{"formula": "short-circuited TiN(111)/ZrO2(001)/TiN(111) capacitor with a polar Pca2_1 film and Ti-terminated electrodes", "case": "8 cation planes thick, rock-salt TiN strained to fit the film, abrupt single-domain model, polarization counted from cubic fluorite, with 1/2 O added for each outermost cation at its top interface, at the bottom electrode", "xc": "r2SCAN+rVV10", "remark": "this method missed its lab check; a band edge is near the Fermi level in r2SCAN+rVV10, so carriers may spill into the film; includes any change in the interface's bonding", "eff. screening length [Å]": 0.061}